DFT results

1. Au2SiTe3 (Cc, monoclinic): r2SCAN+rVV10 m* of holes at 3° from the normal to (001) 0.64 mₑ, b-axis hole effective mass 1.1 mₑ, hole effective mass at 3° from the a axis 1.5 mₑ
2. Ag2ClF (Cmce, orthorhombic): r²SCAN m*h,a 1.4 mₑ, hole effective mass along c 1.9 mₑ, b-axis hole effective mass 7.2 mₑ